First-principles data

* ordered AlAs0.5Sb0.5 (P-4m2, no. 115): RPBE ΔEf -0.34 eV/atom
* CsRbTiF6 (P3m1, no. 156): DFT-PBEsol computed minimum direct band gap 5.042 eV
* HfSiC2 (P63mc), +1% biaxial strain in the (10-10) plane: DFT-PBEsol average volume per atom 13.1 A^3/atom
* HfSSe (P3m1, no. 156): rev-vdW-DF2 C33 39.28 GPa, C44 11.59 GPa
* WLi (Pmma): SevenNet-l3i5 (machine-learned potential) average volume per atom 15.2 A^3/atom
* AuFeTe2 (Cm, no. 8), [100] axis strained by +4.5%, remaining dimensions unchanged: DFT-PBEsol DOS within ~0.4 eV of EF 0.929 states/eV per atom, highest spin moment of any atom 2.894 μ_B, strain energy per atom 10.66 meV atom⁻¹, uniaxial tensile stress (negative in compression) 2.787 GPa
* GeSe, two-dimensional crystal, uniaxially strained by +2.25% along a shortest lattice vector: DFT-r2SCAN conduction band minimum below the vacuum level 3.46 eV
* Nb3W3C2N4 (Cm), +2.25% biaxial strain in the (001) plane: DFT-r2SCAN unit cell dimension a 12.56 angstrom, lattice parameter b 3.003 angstrom, unit-cell edge length c 7.486 angstrom, mass per unit volume 11.68 g/cm3, ⟨dNN⟩ 2.173 angstrom, shortest N–neighbor distance in the first coordination shell 2.167 angstrom
* CuZr2 (C2/m, no. 12), -3.6% (010) biaxial strain: PET-OMAD-S (machine-learned potential) strain energy per atom 20.82 meV atom⁻¹, average of the two in-plane principal stresses (tension taken as positive) -4.625 GPa
* WReS2Se2 (P3m1, no. 156): DFT-PBE (remark: doubtful: it includes the strain energy of another functional's geometry) ΔEf -0.42 eV/atom
* Hg4As2S (P4/mmm, no. 123): DFT (LDA) DOS within ~0.2 eV of EF 0.472 states/eV per atom
* ordered W0.75Mo0.25O3 (Amm2, no. 38), -1% uniaxial deformation along [100]: DFT-PBEsol strain energy per atom 0.979 meV atom⁻¹, uniaxial tensile stress (negative in compression) -2.171 GPa
* Ru3Co2 (P-3m1, no. 164): LDA (VWN) magnetization M 0.37 μB/atom
* Mn2Ge2O7 (C2/m): PBE+U unit cell dimension a 6.987 angstrom, lattice parameter b 8.368 angstrom, unit-cell edge length c 5.073 angstrom, lattice parameter β (conventional cell) 110.3 degrees
* TaNb2N3 (C2/m, no. 12): DFT-PBE DOS within ~0.4 eV of EF 0.413 states/eV per atom
* NaVS2 (P-3m1, no. 164): MACE-MPA-0 (machine-learned potential) E − E(R3m) -8.90 meV atom⁻¹
* MgZn5O6 (Cm, no. 8), -3.6% (001) biaxial strain: rigid-ion Morse (force field) strain energy per atom 19.34 meV atom⁻¹, average of the two in-plane principal stresses (tension taken as positive) -7.768 GPa
* WTe2, two-dimensional crystal: WC conduction band minimum below the vacuum level 3.47 eV
* Fe4Co3Ni (P4/mmm, no. 123), +1% uniaxial deformation along [110]: WC magnetization M 2.12 μB/atom
* AuAlO2 (R-3m): DFT-r2SCAN ΔEf -2.13 eV/atom
* ordered Cd0.5Zn0.5S (P-4m2, no. 115), 3 GPa: PBE+D3 average volume per atom 21.5 A^3/atom
* NbP (P-6m2, no. 187): DFT-r2SCAN C33 408.5 GPa, C44 184.1 GPa
* ordered W0.5Mo0.5N (P-3m1, no. 164), +2% (11-20) biaxial strain: DFT-r2SCAN average volume per atom 10.3 A^3/atom
* HfPt3Te8 (C2/m, no. 12): PBE+D3(BJ) incompressibility 54 GPa
* TiNiGeV (Pmn21): DFT-r2SCAN mass per unit volume 6.986 g/cm3, ⟨dNN⟩ 2.495 angstrom, unit cell dimension a 4.149 angstrom, lattice parameter b 5.153 angstrom, unit-cell edge length c 5.117 angstrom, ⟨dNN⟩ (V site, 9-fold coordination) 2.589 angstrom
* ordered Hf0.75Zr0.25SiS (I4mm, no. 107), +1.6% (100) biaxial strain: DFT-PBE average of the two in-plane principal stresses (tension taken as positive) 3.866 GPa
* ordered Ge1.5Si1.5N4 (P-6, no. 174), +1% uniaxial deformation along [0001]: DFT-PBEsol electron effective mass 0.36 mₑ
* NbAl5 (P6_322, no. 182), +1.6% uniaxial deformation along [0001]: DFT-r2SCAN (remark: doubtful: the average over energy may be far from the value at the Fermi level itself, and can even change the other way) DOS within ~0.4 eV of EF 0.476 states/eV per atom
* wurtzite GaBi (P6_3mc, no. 186), 2 GPa: vdW-DF-cx DOS within ~0.2 eV of EF 0.044 states/eV per atom
* BiSbO2S2 (Cmmm, no. 65): MACE-MPA-0 (machine-learned potential) (remark: without LO-TO splitting) highest Γ-point phonon frequency 494 1/cm
* PbTi2HfO6 (R32, no. 155): SevenNet-l3i5 (machine-learned potential) ΔEf -2.50 eV/atom
* MgCdHF3 (Cmcm, no. 63), +1.5% biaxial strain in (001), no Poisson relaxation: PET-OMat-S (machine-learned potential) strain energy per atom 2.643 meV atom⁻¹, average of the two in-plane principal stresses (tension taken as positive) 2.096 GPa